Computed values

Calculations on Mo(N(CH3)2)4 adsorbed on Mo(110) precovered with 4.6 NH per nm² (1.75 nm² cell) with rev-vdW-DF2 yield a d_min(Mo_ads-Mo_surf) of 2.64 Å, a d_min(N–Mo), adsorbate N to surface Mo of 2.19 Å, a r_max(Mo–N), adsorbate-internal bonds of 2.20 Å and a r_max(C–N), adsorbate-internal bonds of 1.48 Å.